DFT results

crystal & space group & case & method & remark & result \\
\hline
a free-standing (100) film of 6 cation layers cut from polar orthorhombic (Pca21) HfO2 & - & polar axis c, 1×2 cell, bare, doped with 2 N for O and 1 O vacancy per 51 Å² cell, dopants in the middle layers & r²SCAN+rVV10 & not checked against measurements; the doped film is only metastable & average change in bond vectors upon doping, cation layer 1 counted inward from the surface, mean over both sides 0.17 Å; average change in bond vectors upon doping, cation layer 2 counted inward from the surface, mean over both sides 0.22 Å; average change in bond vectors upon doping, cation layer 3 counted inward from the surface, mean over both sides 0.25 Å \\
α-cristobalite SiO2 (101) with silanol number αOH = 4.9 nm⁻² (single silanols) & - & V atom (in ClHO2V; bonded to 2 O and Cl, and to O of the surface) of the adsorbed product of the step O-VOCl2* + H2O → O-VOCl(OH)* + HCl (earlier: VOCl3 binds at O-H and loses Cl as HCl), θ = 0.61 nm⁻² & PBEsol ΔSCF on r²SCAN+rVV10 geometries & its lab check passed, but had no case like this; its calibration, in a metal, may not carry over; the product may have lower forms; less sure, as electrons probably drifted into a level that the hole pulls down; less sure for a transition metal in a compound & V 2p3/2 core ionization energy (relative to the vacuum level of the surface with no adsorbate, calibrated using one experimental peak) 522.93 eV \\
c-Si & - & Te–Al defect pair (Te_Si–Al_Si), net magnetization 0 μB (q = +1), 1 μB (q = 0) & HISS & depends on the cell's size & mass-weighted lattice relaxation ΔQ between the +1 and 0 charge states 0.78 amu^½ Å; max. atomic displacement, +1/0 0.05 Å \\
beta-Ga2O3 & #12 & Br atom occupying an O lattice site, charge +1, on the O site with 3 Ga at 1.84 to 1.94 Å, atom: Ga with 3 O at 1.80 to 1.82 Å and 1 Br at 2.40 Å, 2.4 Å from the defect & PBEsol ΔSCF on r²SCAN geometries & such values missed their lab check, which had only other elements & ΔEB(Ga 2p) relative to the same site in the perfect lattice 0.87 eV; Ga 2p binding energy minus its site-averaged value in the defect-free lattice 0.94 eV \\